First-principles data

(001) orthorhombic NiSi surface (space group Pnma), 11.2 Å slab by PBE => density of states within about 0.2 eV of the Fermi energy 0.390 states/eV per atom
(001) ScAlN₂ surface (space group I4₁/amd), 8.3 Å slab by PBE => calculated energy gap 1.29 eV
PtSe₂, point defect In(Pt) in a sheet, dopant: In, 8.33% by HSE06 => ionization potential (IP) 6.13 eV
(010) Ga₄PAs₃ surface (space group Cm), 4.0 Å slab by MS2 (remark: doubtful: it includes the strain energy of another functional's geometry) => surface formation energy 0.59 J m⁻²